DFT results

Task: estimate the r2SCAN result for YbNiGa (Pnma).
Answer: interband imaginary permittivity ε″ at 0.5 eV 88, interband imaginary permittivity ε″ at 0.75 eV 68, interband imaginary permittivity ε″ at 1 eV 39, interband imaginary permittivity ε″ at 1.25 eV 28, interband imaginary permittivity ε″ at 1.5 eV 20 and interband imaginary permittivity ε″ at 2 eV 17

Q: What does r²SCAN+rVV10 give for RbSnGeTe$_3$ (Cmcm)?
A: The interband imaginary permittivity ε″ at 3 eV is 13 and the interband imaginary permittivity ε″ at 5 eV is 8.5.

Task: estimate the r2SCAN result for YFeRu (Imma).
Answer: interband imaginary permittivity ε″ at 3 eV 13 and interband imaginary permittivity ε″ at 5 eV 6.6

Task: estimate the r2SCAN result for BaSr2CaIn4 (R-3m).
Answer: interband imaginary permittivity ε″ at 3 eV 5.2 and interband imaginary permittivity ε″ at 5 eV 4.2

Task: estimate the r2SCAN result for Ba$_3$Pd$_2$Ag$_4$ (C2/m).
Answer: interband imaginary permittivity ε″ at 3 eV 7.5 and interband imaginary permittivity ε″ at 5 eV 3.5

Task: estimate the r2SCAN result for HfRhZn3 (P21/m).
Answer: interband imaginary permittivity ε″ at 3 eV 17 and interband imaginary permittivity ε″ at 5 eV 8.8

Q: What does r2SCAN give for Hf$_2$ZrPd$_3$ (P4/mmm)?
A: The interband imaginary permittivity ε″ at 3 eV is 4.8 and the interband imaginary permittivity ε″ at 5 eV is 12.

Task: estimate the r2SCAN result for Zr5Pt (Cm).
Answer: interband imaginary permittivity ε″ at 3 eV 16 and interband imaginary permittivity ε″ at 5 eV 8.8

Task: estimate the r2SCAN result for Nb$_2$W (I4/mmm).
Answer: interband imaginary permittivity ε″ at 3 eV 21 and interband imaginary permittivity ε″ at 5 eV 27

Task: estimate the r2SCAN result for TiV$_2$Mo$_5$ (I4/mmm).
Answer: interband imaginary permittivity ε″ at 3 eV 21 and interband imaginary permittivity ε″ at 5 eV 15

Task: estimate the r2SCAN result for Sr2In3Ge2 (C2/m).
Answer: interband imaginary permittivity ε″ at 3 eV 10 and interband imaginary permittivity ε″ at 5 eV 4.3

Task: estimate the r2SCAN result for BaPd$_6$Ga$_{12}$ (R$\bar{3}$m).
Answer: interband imaginary permittivity ε″ at 0.5 eV 95, interband imaginary permittivity ε″ at 0.75 eV 65, interband imaginary permittivity ε″ at 1 eV 51, interband imaginary permittivity ε″ at 1.25 eV 40, interband imaginary permittivity ε″ at 1.5 eV 38 and interband imaginary permittivity ε″ at 2 eV 25

Q: What does r2SCAN give for Y4Ni3C5 (C2/m)?
A: The interband imaginary permittivity ε″ at 3 eV is 8.8 and the interband imaginary permittivity ε″ at 5 eV is 6.0.

Task: estimate the r2SCAN result for Ni3Pd5 (P4/mmm).
Answer: interband imaginary permittivity ε″ at 0.5 eV 75, interband imaginary permittivity ε″ at 0.75 eV 41, interband imaginary permittivity ε″ at 1 eV 37, interband imaginary permittivity ε″ at 1.25 eV 30, interband imaginary permittivity ε″ at 1.5 eV 28 and interband imaginary permittivity ε″ at 2 eV 17

Q: What does r2SCAN give for cubic Laves phase HfNi$_2$?
A: The interband imaginary permittivity ε″ at 0.5 eV is 61, the interband imaginary permittivity ε″ at 0.75 eV is 44, the interband imaginary permittivity ε″ at 1 eV is 47, the interband imaginary permittivity ε″ at 1.25 eV is 51, the interband imaginary permittivity ε″ at 1.5 eV is 62 and the interband imaginary permittivity ε″ at 2 eV is 28.

Q: What does r2SCAN give for NiAl (R$\bar{3}$)?
A: The interband imaginary permittivity ε″ at 0.5 eV is 50, the interband imaginary permittivity ε″ at 0.75 eV is 53, the interband imaginary permittivity ε″ at 1 eV is 44, the interband imaginary permittivity ε″ at 1.25 eV is 31, the interband imaginary permittivity ε″ at 1.5 eV is 24 and the interband imaginary permittivity ε″ at 2 eV is 15.

Q: What does r2SCAN give for La$_2$Cu$_4$Zn$_3$In (P$\bar{4}$m2)?
A: The interband imaginary permittivity ε″ at 0.5 eV is 97, the interband imaginary permittivity ε″ at 0.75 eV is 59, the interband imaginary permittivity ε″ at 1 eV is 46, the interband imaginary permittivity ε″ at 1.25 eV is 34, the interband imaginary permittivity ε″ at 1.5 eV is 20 and the interband imaginary permittivity ε″ at 2 eV is 14.

Task: estimate the r2SCAN result for ZrIr6Ga5 (Cmmm).
Answer: interband imaginary permittivity ε″ at 0.5 eV 40, interband imaginary permittivity ε″ at 0.75 eV 31, interband imaginary permittivity ε″ at 1 eV 31, interband imaginary permittivity ε″ at 1.25 eV 19, interband imaginary permittivity ε″ at 1.5 eV 16 and interband imaginary permittivity ε″ at 2 eV 16

Task: estimate the r2SCAN result for Sc$_6$Pt$_5$Al (P2/m).
Answer: interband imaginary permittivity ε″ at 0.5 eV 71, interband imaginary permittivity ε″ at 0.75 eV 39, interband imaginary permittivity ε″ at 1 eV 30, interband imaginary permittivity ε″ at 1.25 eV 17, interband imaginary permittivity ε″ at 1.5 eV 12 and interband imaginary permittivity ε″ at 2 eV 9.2

Task: estimate the r2SCAN result for ScZr$_3$P$_4$ (P2/c).
Answer: interband imaginary permittivity ε″ at 3 eV 11 and interband imaginary permittivity ε″ at 5 eV 9.7

Q: What does r2SCAN give for KNa11 (P6/mmm)?
A: The interband imaginary permittivity ε″ at 3 eV is 0.11 and the interband imaginary permittivity ε″ at 5 eV is 0.05.

Task: estimate the r2SCAN result for Y$_2$MgFe$_2$ (P4/mbm).
Answer: interband imaginary permittivity ε″ at 0.5 eV 58, interband imaginary permittivity ε″ at 0.75 eV 42, interband imaginary permittivity ε″ at 1 eV 30, interband imaginary permittivity ε″ at 1.25 eV 31, interband imaginary permittivity ε″ at 1.5 eV 28 and interband imaginary permittivity ε″ at 2 eV 17

Task: estimate the r2SCAN result for Y$_5$Mg$_4$Ga (P4/mmm).
Answer: interband imaginary permittivity ε″ at 3 eV 12 and interband imaginary permittivity ε″ at 5 eV 5.1

Q: What does r2SCAN give for Ti3Ta3Pt2 (R32)?
A: The interband imaginary permittivity ε″ at 3 eV is 14 and the interband imaginary permittivity ε″ at 5 eV is 13.

Q: What does r2SCAN give for Mg$_3$Au$_5$ (P4/mmm)?
A: The interband imaginary permittivity ε″ at 0.5 eV is 68, the interband imaginary permittivity ε″ at 0.75 eV is 43, the interband imaginary permittivity ε″ at 1 eV is 37, the interband imaginary permittivity ε″ at 1.25 eV is 27, the interband imaginary permittivity ε″ at 1.5 eV is 20 and the interband imaginary permittivity ε″ at 2 eV is 8.9.

Task: estimate the r2SCAN result for ScPd$_7$Te$_2$ (I4/mmm).
Answer: interband imaginary permittivity ε″ at 3 eV 12 and interband imaginary permittivity ε″ at 5 eV 6.6

Task: estimate the r2SCAN result for Sc3TiN4 (Cmmm).
Answer: interband imaginary permittivity ε″ at 0.5 eV 1.1, interband imaginary permittivity ε″ at 0.75 eV 0.38, interband imaginary permittivity ε″ at 1 eV 1.8, interband imaginary permittivity ε″ at 1.25 eV 1.1, interband imaginary permittivity ε″ at 1.5 eV 0.74 and interband imaginary permittivity ε″ at 2 eV 0.55

Task: estimate the r2SCAN result for LaScAl$_6$ (P$\bar{6}$m2).
Answer: interband imaginary permittivity ε″ at 0.5 eV 62, interband imaginary permittivity ε″ at 0.75 eV 32, interband imaginary permittivity ε″ at 1 eV 40, interband imaginary permittivity ε″ at 1.25 eV 44, interband imaginary permittivity ε″ at 1.5 eV 35 and interband imaginary permittivity ε″ at 2 eV 35

Q: What does r2SCAN give for CaZrIr$_2$ (P4/mmm)?
A: The interband imaginary permittivity ε″ at 3 eV is 10 and the interband imaginary permittivity ε″ at 5 eV is 15.

Task: estimate the r2SCAN result for LaScPt$_2$Ga (I$\bar{4}$m2).
Answer: interband imaginary permittivity ε″ at 0.5 eV 60, interband imaginary permittivity ε″ at 0.75 eV 44, interband imaginary permittivity ε″ at 1 eV 51, interband imaginary permittivity ε″ at 1.25 eV 22, interband imaginary permittivity ε″ at 1.5 eV 19 and interband imaginary permittivity ε″ at 2 eV 14

Task: estimate the r2SCAN result for Ti$_3$NbAl$_3$ (P6$_3$/m).
Answer: interband imaginary permittivity ε″ at 0.5 eV 62, interband imaginary permittivity ε″ at 0.75 eV 38, interband imaginary permittivity ε″ at 1 eV 31, interband imaginary permittivity ε″ at 1.25 eV 30, interband imaginary permittivity ε″ at 1.5 eV 29 and interband imaginary permittivity ε″ at 2 eV 23

Task: estimate the r2SCAN result for SbAs3 (Pmmn).
Answer: interband imaginary permittivity ε″ at 0.5 eV 72, interband imaginary permittivity ε″ at 0.75 eV 51, interband imaginary permittivity ε″ at 1 eV 37, interband imaginary permittivity ε″ at 1.25 eV 34, interband imaginary permittivity ε″ at 1.5 eV 28 and interband imaginary permittivity ε″ at 2 eV 22